Computed values

Formula; Symmetry; Method; Result
rhombohedral Fe3Co4; R-3m, no. 166; DFT-r2SCAN; "unscreened plasma energy of free electrons 6.91 eV; least unscreened plasma energy over polarisations 6.75 eV; lowest plasmon 6.95 eV; plasmonic quality −ε1/ε2 at 633 nm 0.23; sunlight absorbed by an opaque piece 34 %; daylight through a 10 nm film 25 %"
tetragonal Cu2Au2Sn; P4/mbm, no. 127; DFT-r2SCAN; "unscreened plasma energy of free electrons 6.61 eV; least unscreened plasma energy over polarisations 6.50 eV; lowest plasmon 12.11 eV; plasmonic quality −ε1/ε2 at 633 nm 0.95; sunlight absorbed by an opaque piece 23 %; daylight through a 10 nm film 25 %"
orthorhombic Th3Tl5; Cmcm, no. 63; DFT-r2SCAN; "unscreened plasma energy of free electrons 2.60 eV; least unscreened plasma energy over polarisations 2.48 eV; lowest plasmon 11.46 eV; plasmonic quality −ε1/ε2 at 633 nm 0.09; sunlight absorbed by an opaque piece 39 %; daylight through a 10 nm film 19 %"
cubic Fe2IrGa; F-43m, no. 216; DFT-r2SCAN; "unscreened plasma energy of free electrons 5.67 eV; lowest plasmon 9.66 eV; plasmonic quality −ε1/ε2 at 633 nm 0.23; sunlight absorbed by an opaque piece 41 %; daylight through a 10 nm film 22 %; mean interband ε2 from 800 to 2500 nm 18"
ScHf2Co3; P4/mmm; DFT-r2SCAN; "unscreened plasma energy of free electrons 4.21 eV; least unscreened plasma energy over polarisations 3.75 eV; lowest plasmon 14.75 eV; sunlight absorbed by an opaque piece 51 %; daylight through a 10 nm film 27 %; width of hyperbolic range 0.00 eV"
Pt7InP2; I4/mmm; DFT-r2SCAN; "unscreened plasma energy of free electrons 4.22 eV; least unscreened plasma energy over polarisations 4.12 eV; lowest plasmon 19.86 eV; plasmonic quality −ε1/ε2 at 633 nm 0.04; sunlight absorbed by an opaque piece 41 %; daylight through a 10 nm film 21 %"
cubic FeRhPtCu; F-43m, no. 216; DFT-r2SCAN; "unscreened plasma energy of free electrons 5.05 eV; plasmonic quality −ε1/ε2 at 633 nm 0.09; sunlight absorbed by an opaque piece 36 %; daylight through a 10 nm film 13 %; mean interband ε2 from 800 to 2500 nm 33"
rhombohedral MgTi3Rh4; R-3m, no. 166; DFT-r2SCAN; "unscreened plasma energy of free electrons 3.67 eV; least unscreened plasma energy over polarisations 3.45 eV; lowest plasmon 10.75 eV; sunlight absorbed by an opaque piece 47 %; daylight through a 10 nm film 23 %; width of hyperbolic range 0.00 eV"
Sr4ZnSi3; Pmm2; DFT-r2SCAN; "unscreened plasma energy of free electrons 1.84 eV; least unscreened plasma energy over polarisations 0.42 eV; lowest plasmon 11.40 eV; sunlight absorbed by an opaque piece 59 %; daylight through a 10 nm film 36 %; width of hyperbolic range 0.00 eV"
tetragonal CaCuIn6; P4/mmm, no. 123; DFT-r2SCAN; "unscreened plasma energy of free electrons 4.89 eV; least unscreened plasma energy over polarisations 4.54 eV; lowest plasmon 11.49 eV; plasmonic quality −ε1/ε2 at 633 nm 0.48; sunlight absorbed by an opaque piece 29 %; daylight through a 10 nm film 13 %"
tetragonal Y2MgAu3Ga4; P-4m2, no. 115; DFT-r2SCAN; "unscreened plasma energy of free electrons 5.06 eV; least unscreened plasma energy over polarisations 4.21 eV; lowest plasmon 13.35 eV; plasmonic quality −ε1/ε2 at 633 nm 0.07; sunlight absorbed by an opaque piece 39 %; daylight through a 10 nm film 29 %"
Hf5ZrN4; C2/m; DFT-r2SCAN; "unscreened plasma energy of free electrons 3.60 eV; least unscreened plasma energy over polarisations 2.70 eV; lowest plasmon 17.82 eV; plasmonic quality −ε1/ε2 at 633 nm 0.01; sunlight absorbed by an opaque piece 43 %; daylight through a 10 nm film 25 %"
orthorhombic Sc3CoPd; Fmmm, no. 69; DFT-r2SCAN; "unscreened plasma energy of free electrons 1.99 eV; least unscreened plasma energy over polarisations 1.71 eV; lowest plasmon 11.95 eV; sunlight absorbed by an opaque piece 46 %; daylight through a 10 nm film 27 %; width of hyperbolic range 0.00 eV"
tetragonal KRu2P2; I4/mmm, no. 139; DFT-r2SCAN; "unscreened plasma energy of free electrons 3.54 eV; least unscreened plasma energy over polarisations 2.38 eV; lowest plasmon 15.59 eV; sunlight absorbed by an opaque piece 63 %; daylight through a 10 nm film 42 %; width of hyperbolic range 0.00 eV"
Mg4Ni; Ibam; DFT-r2SCAN; "unscreened plasma energy of free electrons 5.17 eV; least unscreened plasma energy over polarisations 4.37 eV; lowest plasmon 10.75 eV; plasmonic quality −ε1/ε2 at 633 nm 0.86; sunlight absorbed by an opaque piece 23 %; daylight through a 10 nm film 21 %"
hexagonal CaRh3SnSi; P-6m2, no. 187; DFT-r2SCAN; "unscreened plasma energy of free electrons 4.60 eV; least unscreened plasma energy over polarisations 2.68 eV; lowest plasmon 16.15 eV; plasmonic quality −ε1/ε2 at 633 nm 0.34; sunlight absorbed by an opaque piece 39 %; daylight through a 10 nm film 33 %"
tetragonal LaRhIrSnP; P4/nmm, no. 129; DFT-r2SCAN; "unscreened plasma energy of free electrons 3.58 eV; least unscreened plasma energy over polarisations 2.54 eV; lowest plasmon 15.41 eV; sunlight absorbed by an opaque piece 49 %; daylight through a 10 nm film 26 %; width of hyperbolic range 0.00 eV"
tetragonal NbPd2Zn3; P4/mmm, no. 123; DFT-r2SCAN; "unscreened plasma energy of free electrons 5.00 eV; least unscreened plasma energy over polarisations 4.26 eV; lowest plasmon 15.27 eV; plasmonic quality −ε1/ε2 at 633 nm 0.49; sunlight absorbed by an opaque piece 37 %; daylight through a 10 nm film 31 %"
TaV2Sb; P42/mmc; DFT-r2SCAN; "unscreened plasma energy of free electrons 1.95 eV; lowest plasmon 20.41 eV; sunlight absorbed by an opaque piece 40 %; daylight through a 10 nm film 15 %; width of hyperbolic range 0.00 eV; mean interband ε2 from 800 to 2500 nm 47"
cubic PrRu4Sb12; Im-3, no. 204; DFT-r2SCAN; "unscreened plasma energy of free electrons 1.76 eV; lowest plasmon 16.22 eV; sunlight absorbed by an opaque piece 50 %; daylight through a 10 nm film 19 %; mean interband ε2 from 800 to 2500 nm 12"
SrAu9Zn2; I41/amd; DFT-r2SCAN; "unscreened plasma energy of free electrons 4.63 eV; least unscreened plasma energy over polarisations 4.38 eV; plasmonic quality −ε1/ε2 at 633 nm 2.3; sunlight absorbed by an opaque piece 22 %; daylight through a 10 nm film 45 %; width of hyperbolic range 0.00 eV"
CuAuGa; P42/mmc; DFT-r2SCAN; "unscreened plasma energy of free electrons 6.77 eV; least unscreened plasma energy over polarisations 6.65 eV; lowest plasmon 11.79 eV; plasmonic quality −ε1/ε2 at 633 nm 0.43; sunlight absorbed by an opaque piece 29 %; daylight through a 10 nm film 19 %"
tetragonal La2PdCu3Zn4; P-4m2, no. 115; DFT-r2SCAN; "unscreened plasma energy of free electrons 4.02 eV; least unscreened plasma energy over polarisations 3.13 eV; lowest plasmon 11.83 eV; plasmonic quality −ε1/ε2 at 633 nm 1.0; sunlight absorbed by an opaque piece 30 %; daylight through a 10 nm film 34 %"
Mg7Ga5; C2/m; DFT-r2SCAN; "unscreened plasma energy of free electrons 6.31 eV; least unscreened plasma energy over polarisations 5.89 eV; lowest plasmon 12.60 eV; plasmonic quality −ε1/ε2 at 633 nm 1.8; sunlight absorbed by an opaque piece 14 %; daylight through a 10 nm film 14 %"